{"formula": "dangling bond of Ge3≡Ge• type near the Ge(001)/SiO₂ interface", "case": "1.1 Å into the Ge from interface 2, total charge +1, reaction: Ge-H → bare Ge + H in a nearby bond", "xc": "r²SCAN + transition-state theory with a kT/h prefactor", "remark": "one path at one site in one model; a carrier stays in the bands, so the reacting atoms have another charge; not checked against measurements", "common logarithm of the forward rate coefficient in s⁻¹, with zero-point correction, at 125 °C": -10.3, "common logarithm of the forward rate coefficient in s⁻¹, with zero-point correction, at 400 °C": -0.6}
{"formula": "reaction Pt(CH3)3(Cp)* → Pt(CH3)2(Cp)* + CH3* on Pt(111)", "xc": "harmonic transition-state theory on rev-vdW-DF2", "remark": "this method missed its lab check on barriers", "log10 of the forward rate coefficient in s⁻¹ at 200 °C": -0.3, "log10 of the forward rate coefficient in s⁻¹ at 300 °C": 2.4, "log10 of the forward rate coefficient in s⁻¹ at 400 °C": 4.2, "base-10 logarithm of the reactive sticking coefficient at 300 °C": -4.8}
{"formula": "monoclinic HfO₂", "case": "defect pair of a Sn dopant on a Hf site and Li in an interstitial position, net magnetization 0 μB (q = +1), 1 μB (q = 0)", "xc": "DD-r²SCAN", "remark": "one charge is never the lowest (negative U); the host also self-traps holes; from an extrapolated curve; such barriers missed their lab check, and real ones can be far lower", "Marcus barrier for hole capture in charge state 0 [eV]": 2.43}
{"formula": "C₂H₂ on θ-CuAl₂(101), Al/Cu termination", "xc": "detailed balance with unit sticking on RPBE//rev-vdW-DF2", "remark": "the same calculation in rev-vdW-DF2 missed its lab check on binding energies", "log10(k_des/s⁻¹) at 200 °C": 2.2, "log10(k_des/s⁻¹) at 300 °C": 4.7, "log10(k_des/s⁻¹) at 400 °C": 6.5}
{"formula": "reaction W((CH3)3CN)2(N(CH3)2)2* + H* → W((CH3)3CN)2(N(CH3)2)* + HN(CH3)2* on Si-terminated tetragonal WSi2(112)", "xc": "rev-vdW-DF2", "remark": "this method puts whole depositions too far uphill", "ΔE_rxn (species adsorbed separately) [eV]": -0.71}
{"formula": "isolated Fe adatom at a close-packed step edge of V(110)", "xc": "transition-state theory on PBEsol", "remark": "the same calculation in r2SCAN+rVV10 missed its lab check on barriers; the adatom is metastable, as it's lower once it enters or rearranges the surface; functionals disagree on its spin", "adatom jump rate per path on the terrace at 25 °C [s⁻¹]": 2.6e+07, "adatom jump rate per path on the terrace at 100 °C [s⁻¹]": 2.7e+08, "adatom jump rate per path on the terrace at 250 °C [s⁻¹]": 4.1e+09, "adatom jump rate per path on the terrace at 400 °C [s⁻¹]": 1.8e+10}
{"formula": "excess argon atom in a-TaN", "case": "averaged over cells", "xc": "DFT-r2SCAN", "remark": "not checked against measurements; a saddle's energy may be too low, if the glass itself settled; leaves out a cell with no converged saddle; a learned potential made the glass", "zero-point correction to the activation energy of permeation (from Ar gas) [eV]": 0.04, "zero-point shift in the diffusion activation energy [eV]": 0.00}
{"formula": "intermediate species in the vapor-phase ligand exchange of WOF₄ with Ga(CH₃)₃ producing WO(CH₃)F₃ and Ga(CH₃)₂F", "case": "2S+1 = 1, bonds present: old and new, off-path structure", "xc": "r²SCAN-D4//ωB97X-D3(BJ)", "remark": "not checked against measurements", "ΔH_298 with respect to the isolated reactants [kJ/mol]": -37.3}
{"formula": "α-cristobalite SiO₂(101) slab bearing 4.9 single silanols (≡Si-OH) per square nanometer of surface", "case": "band of the O-H stretch of OH bonded to Si (one mode per cell) at the reacting site before the step O-SiMe3* + MoO2Cl2 → O-MoO2Cl* + SiMe3Cl (earlier: SiMe3(NMe2) binds at O-H and loses NMe2 as HNMe2), A_cell = 1.6 nm²", "xc": "r²SCAN+rVV10", "remark": "such values missed their lab check in r2SCAN+rVV10", "harmonic vibrational frequency [cm^-1]": 3783, "anharmonic frequency (Morse estimate) [cm^-1]": 3594, "harmonic freq. (deuterated, H → D) [cm^-1]": 2755}
{"formula": "protonolysis reaction ZrF₄ + (CH₃)₂NNH₂ → Zr(CH₃N(CH₃)NH)F₃ + HF in the gas phase", "xc": "ωB97M-V//ωB97X-D3(BJ)", "remark": "this method missed its lab check on transition metals' reaction enthalpies", "H(products) − H(reactants) at 298 K [kJ/mol]": 50.3, "ΔG_rxn (100 °C, 1 bar) [kJ/mol]": 58.6, "ΔG_rxn (200 °C, 1 bar) [kJ/mol]": 61.0, "ΔG_rxn (300 °C, 1 bar) [kJ/mol]": 63.1, "ΔG_rxn (400 °C, 1 bar) [kJ/mol]": 65.2}
{"formula": "ZrSiO₄", "sg": "I4₁/amd, no. 141", "case": "defect pair of a F dopant on an O site and a vacancy on the O sublattice, charge -2, spin 1/2, about Cs symmetry, nucleus: Si with 2 O at 1.73 Å and 1 Zr at 2.52 Å, 2.52 Å from the atom with the most spin", "xc": "DFT-HSE06", "remark": "the isotropic part lacks core polarization", "²⁹Si isotropic hf coupling (Axx + Ayy + Azz)/3 [MHz]": 82.5, "anisotropic part b of the silicon-29 hyperfine interaction (where A∥ = a + 2b) [MHz]": -13.7}
{"formula": "an extra Ir atom in amorphous sp²-bonded BN", "case": "mean over cells' lowest sites", "xc": "PBEsol on r²SCAN geometries", "remark": "not checked against measurements; the glass is a bond-switching model; the guest binds to a flaw of the glass in some cells", "(1+/0) CTL above the VBM [eV]": 0.51, "(0/1−) CTL above the VBM [eV]": 0.91}
{"formula": "gaseous MnCp(CO)(NH3)", "case": "name: ammine(carbonyl)(cyclopentadienyl)manganese", "xc": "ωB97M-V//ωB97X-D3(BJ)", "remark": "a ground state's spin is unsure", "electronic energy of the S = 2 state relative to the S = 1 state [eV]": 0.13}
{"formula": "surface reaction SiH₂Cl₂* → SiHCl₂* + H* on silicon-terminated CoSi₂(111) precovered with 1.8 PF₃/nm²", "case": "lateral cell area: 1.12 nm²", "xc": "RPBE//rev-vdW-DF2", "remark": "the clean surface's value is doubtful", "transition-state energy relative to that on the clean surface, both referenced to the gas phase [eV]": 0.27}
{"formula": "splitting of the Si–Br bond in Si(SiH₃)₃–Br (a cluster mimicking Si after halogen-based etching) by molecular water under aqueous conditions", "case": "model with 2 extra explicit waters, reacting associatively in pure water", "xc": "B3LYP-D4/C-PCM", "remark": "this method missed its lab check; rough, as its top isn't a saddle", "rise in G at 25 °C evaluated between the same two points as the ωB97M-V barrier [kJ/mol]": 33.7}
{"formula": "(Zn, Zr) co-doped layered hexagonal GaN with 16.7% Zn and 16.7% Zr on the cation sites, layers held flat", "case": "εxx = εyy = 0% referred to the wurtzite phase's (0001) plane, one SQS realization, Ga₃₂Zn₈Zr₈N₄₈", "xc": "r²SCAN+rVV10", "effective coordination of N atoms": 3.2, "mean bond distance of N to its bonded neighbours [angstrom]": 1.901}
{"formula": "gas-phase protolysis of the scandium complex Sc(N(CH₃)₂)3 by HI to give Sc(N(CH₃)₂)2I + HN(CH₃)₂", "xc": "collision theory for hard spheres 5 Å across", "remark": "not checked against measurements; no saddle was found, and the real rate may be far lower; the pair may be trapped as a complex", "log10 of an upper limit on the rate constant (cm³ molecule⁻¹ s⁻¹) at 100 °C in the high-pressure limit": -9.6, "log10 of an upper limit on the rate constant (cm³ molecule⁻¹ s⁻¹) at 200 °C in the high-pressure limit": -9.5, "log10 of an upper limit on the rate constant (cm³ molecule⁻¹ s⁻¹) at 300 °C in the high-pressure limit": -9.5, "log10 of an upper limit on the rate constant (cm³ molecule⁻¹ s⁻¹) at 400 °C in the high-pressure limit": -9.5}
{"formula": "fourth transition state in the aqueous cleavage of the Ga-O bond of Ga(OH)2(H2O)-OSi(OH)3 (a cluster model of a silicate of Ga) by H3PO4", "case": "3 further explicit waters, etchant at 1 mol/L, a path on which the metal first binds the new group; at this point: Ga-O breaks", "xc": "B3LYP-D4/C-PCM", "Ga–O_LG distance (LG: leaving group) [angstrom]": 2.819, "magnitude of the imaginary frequency ν‡ [cm^-1]": 44}
{"formula": "atomic I on the (111) facet of Rh precovered with 1.9 MeCp ligands per square nanometre", "case": "lateral cell area: 1.57 nm²", "xc": "optB88-vdW//rev-vdW-DF2", "remark": "the same calculation in rev-vdW-DF2 missed its lab check on clean surfaces; the clean surface's cell may differ in width", "ΔΔE_ads vs. clean surface (positive = weaker binding) [eV]": 0.00}
{"formula": "bare (0001) surface of α-Al₂O₃", "case": "band of the antisymmetric Mo-F stretch of F bonded to Mo (one mode per cell) at the reacting site after the step MoF6 → MoF5* + F*, A_cell = 1.4 nm²", "xc": "HSE06-D3(BJ)", "remark": "not checked against measurements; the product may have lower forms; less sure, as it couples to atoms that were held", "IIR per cell (E ⊥ surface) [km/mol]": 0.1}
{"formula": "an extra B atom in amorphous Ti37Al27C36", "case": "mean over cells, no tunneling", "xc": "r²SCAN + harmonic transition-state theory", "remark": "not checked against measurements; a most stable site has a host atom moved to another place, and a lower one may have been missed; for H in metallic glasses such barriers are mostly above the measured ones; a learned potential made the glass; may be off by several orders of magnitude", "log10 of the diffusion coefficient in m²/s at 25 °C": -47.5, "log10 of the diffusion coefficient in m²/s at 100 °C": -39.3, "log10 of the diffusion coefficient in m²/s at 400 °C": -24.6}
{"formula": "bare Co(0001)", "case": "ordered monolayer of the carboxylic acid C12H22O2 (R-COOH → RCOO* + ½ H2, R = undec-10-enyl), 5.44 molecules per nm², 2 per cell", "xc": "rev-vdW-DF2", "remark": "this kind of calculation missed its lab check", "adlayer thickness from the outermost atom of the uncoated surface to that of the adsorbates, disregarding hydrogen [angstrom]": 15.6}
{"formula": "adsorbed CH₃NHCH₂CH₂N(CH₃)CH₃ on Al-terminated NiAl(100)", "xc": "rev-vdW-DF2", "smallest bond length between N of the adsorbate and Al of the surface [angstrom]": 2.10, "length of the longest C-N bond within the adsorbed species [angstrom]": 1.49, "internal C-C bond length of the adsorbate [angstrom]": 1.53}
{"formula": "ordered Hf₀.₅Zr₀.₅O₂", "sg": "Pc, no. 7", "case": "defect pair of a Ga dopant on a Hf site and H in an interstitial position, polar orthorhombic phase, Hf and Zr in alternate (001) planes, charge +1, spin 1/2, about C1 symmetry, nucleus: Zr with 7 O at 2.04 to 2.28 Å, 2.14 Å from the atom with the most spin", "xc": "r²SCAN on HSE06 geometries", "remark": "a lower, rearranged state exists; the isotropic part is numerically unsure by about 3 MHz; the isotropic part lacks core polarization; in a test radical the isotropic part was over 25% off the all-electron value", "⁹¹Zr isotropic hyperfine coupling constant [MHz]": 6.85}
{"formula": "Al", "sg": "Fm3̄m, no. 225", "case": "Ir randomly substituted for Al, N_defects/N_sites = 2.9/100", "xc": "DFT-PBEsol", "root mean square deviation (RMSD) of atomic positions from the lattice sites [angstrom]": 0.06, "largest principal strain against the perfect crystal at equal volume, in any cell, uncertain by up to 2 points [%]": 0.7}
{"formula": "a-In₂O₃", "case": "In atom (bonded to 5 O; 2.98 Å from the defect) at interstitial H (charge -1; as a hydroxyl; nearest metals In at 2.6 Å, In at 2.7 Å, In at 2.8 Å, In at 2.8 Å and In at 2.9 Å)", "xc": "DFT-r2SCAN", "remark": "not checked against measurements; a learned potential made the glass; metals trap two of the electrons, and in HSE06 such forms are almost never as stable as charge +1; includes a lasting rearrangement of the glass; without the cell's charged background, about 0.2 eV higher per unit of positive charge; with the core hole its sign may differ", "initial-state In 1s binding energy relative to the average for indium in the defect-free film [eV]": 0.09, "In 1s binding energy shift without final-state effects, relative to the same atom in the absence of the defect [eV]": 0.01}
{"formula": "wurtzite GaN", "sg": "P63mc", "case": "Re on Ga's site, charge +3, spin 1/2, about Cs symmetry, nucleus: Ga with 4 N at 1.92 to 2.08 Å, 3.28 Å from the atom with the most spin, mean of 2 alike", "xc": "DFT-HSE06", "remark": "the isotropic part lacks core polarization", "smallest-magnitude principal value of the ⁶⁹Ga hyperfine tensor [MHz]": 32.3, "⁶⁹Ga A-tensor eigenvalue of intermediate magnitude [MHz]": 32.9, "largest-magnitude principal value of the ⁶⁹Ga hyperfine tensor [MHz]": 50.1}
{"formula": "V_N with F added near the fully strained Al₀.₂₅Ga₀.₇₅N/GaN(0001) interface", "case": "1.6 Å into the Al0.25Ga0.75N from interface 2, the N face, (000-1), of GaN against Al0.25Ga0.75N", "xc": "DFT-r2SCAN", "remark": "one site in one model; shallow levels aren't counted", "thermodynamically stable charge state for EF at the GaN valence band maximum [e]": 2, "stable charge q at the GaN conduction-band edge Fermi level position [e]": 0.00}
{"formula": "CH₃OH(ads) → CH₂OH(ads) + H(ads) on acetylacetonate-covered Mo(321) (1.8 ligands/nm²)", "case": "1.67 nm² cell, acac: acetylacetonate", "xc": "optB88-vdW//rev-vdW-DF2", "remark": "not checked against measurements; the layer has a lower arrangement that the search missed", "ΔE_rxn (species adsorbed separately) [eV]": -0.43}
{"formula": "N vacancy with added H near the interface of Si₃N₄ on the polar faces of Al₀.₂₅Ga₀.₇₅N", "case": "1.4 Å from interface 1 on the Al₀.₂₅Ga₀.₇₅N side, metal-face Al₀.₂₅Ga₀.₇₅N(0001) in contact with Si₃N₄", "xc": "HISS", "remark": "one site in one model; the passivant doesn't stay bonded at the defect; its depth differs with its charge; not checked against measurements", "binding energy of H relative to a free H atom (positive if bound), charge state +3 before and after binding [eV]": 3.55, "binding energy of H relative to a free H atom (positive if bound), charge state +2 before and after binding [eV]": 4.09, "binding energy of H relative to a free H atom (positive if bound), charge state +1 before and after binding [eV]": 1.79, "hydrogen binding energy referenced to the free atom (Fermi energy at the Al₀.₂₅Ga₀.₇₅N valence-band maximum, positive if favourable) [eV]": 4.44, "E_bind(H) (isolated-atom reference, exothermic positive, EF at midgap of Al₀.₂₅Ga₀.₇₅N) [eV]": 2.78}
{"formula": "a-InGaZnO₄ (cooling rate 3 K/ps)", "case": "O atom (neighbours In at 2.09 Å (which has 6 O), In at 2.10 Å (5 O), In at 2.11 Å (6 O)), undefected host, quenched structure no. 8, broadening width 1 eV, energies corrected to reproduce the experimental peak in ZnO", "xc": "LAK with a full core hole on r²SCAN geometries", "remark": "such values missed their lab check; a learned potential made the glass", "leading-edge position of the O K-edge XAS at σ_abs = 0.25 Mb [eV]": 531.50, "centroid energy of the O K-edge absorption spectrum between 528 and 548 eV [eV]": 538.20, "E_peak (O K-edge XAS, peak 1 of 3) [eV]": 533.1, "O K-edge absorption peak energy (2nd of 3 peaks) [eV]": 538.6, "position of the 3rd of 3 oxygen K-edge X-ray absorption peaks [eV]": 544.8}
{"formula": "MgZnO₂ (Pmc2₁) with 3.12% W on the Mg site, 6.6×10²⁰ W atoms/cm³", "case": "ordered alloy host, neutral dopants in a periodic supercell, lattice fixed at undoped r2SCAN values, Cs site, without spin-orbit coupling", "xc": "TASK on r²SCAN geometries", "remark": "the same calculation in HSE06 missed its lab check; another form is close in energy, and other methods may prefer it", "calculated shift in bandgap energy from the undoped to the doped crystal (host-like band edges) [eV]": -0.018}